At the HISS level, a scandium-on-hafnium substitution in Fe4MoHf (space group F-43m) (on 1 of 4 sublattice sites) shows an average DOS within approximately ±0.4 eV of the Fermi level of 0.270 states/eV per atom, a spin polarization near the Fermi level of 66.20 % and a maximum local spin moment of 3.028 μ_B. At the HISS level, the (100) surface of TlNbOF4 (space group C2) (13.9 Å film) shows a calculated energy band gap of 5.17 eV. At the r2SCAN meta-GGA level, a neutral scandium monovacancy in Cu3Au-type Ir3Sc (32 atoms/cell) shows a mean outward NN displacement Δr around the defect of -0.113 Å and a maximum atomic displacement in the host lattice of 0.113 Å. At the SCAN+rVV10 level, a (101)-oriented slab of ZnMo2Ti3 (~9 Å slab cut parallel to {310} of the cubic parent structure, with Nb occupying the outermost Ti sites) shows an electron work function of 3.69 eV. According to r2SCAN+SOC, In2AuPd (110) (space group P4/mmm) (t_film = 9.4 Å) has a calculated energy band gap of 0.00 eV. At the DFT (PBEsol) level, GaIn3Rh4Zr4 (space group Imm2) shows a formation energy per atom of -0.55 eV/atom. According to HSE06 hybrid DFT, a (10-10)-oriented slab of CrTaGe (≈12-Å-thick layer with the outermost Ta substituted by Nb, indices in the ordered crystal's lattice basis) (remark: doubtful) has an electron work function of 3.99 eV. According to GAM, Mo4W2TaTi2 (100) (space group C2/m) (t_film = 6.4 Å) has an electron work function of 4.06 eV. At the HSEsol level, a germanium-on-arsenic substitution in Pt8Sc2As (space group P4/mmm) (on 1 of 4 sublattice sites) shows an average DOS within approximately ±0.4 eV of the Fermi level of 0.323 states/eV per atom. At the OFR2 level, CaVCrB6 (space group Imm2) shows an average DOS within approximately ±0.4 eV of the Fermi level of 0.383 states/eV per atom and a mixing enthalpy with respect to Immm CaCr2B6 and Immm CaV2B6 of 2.877 meV atom⁻¹. According to r2SCAN meta-GGA, Tl2FrCl3 (100) (space group I4/mmm) (t_film = 7.0 Å) has a calculated energy band gap of 3.08 eV. At the r2SCAN meta-GGA level, GaNiSi2O6 (space group R3) shows a net magnetic moment μ of 0.11 μB per atom. According to HSE06 hybrid DFT, a vanadium-on-tin substitution in stannite SnZnAg2S4 (on 1 of 4 sublattice sites) has an a of 5.491 Å, a lattice constant c of 12.10 Å, an average distance from the dopant site to its 4 nearest neighbors of 2.233 Å and a relative change in mean atomic volume of -1.881 %. According to DFT (PBEsol), Zn2Ag5Ba (space group Immm) has an elastic-constant Debye temperature TD of 180.9 K. According to GAM, As substituting for Si (site 2 of 3) in VNi2Si3 (space group R3m) (1 in 12) (remark: doubtful: it includes the strain energy of another functional's geometry) has a substitution energy E_sub of 1.30 eV. According to DFT (PBEsol), TaMoRu3Pt3 (space group P-6m2) has an average DOS within approximately ±0.4 eV of the Fermi level of 0.611 states/eV per atom.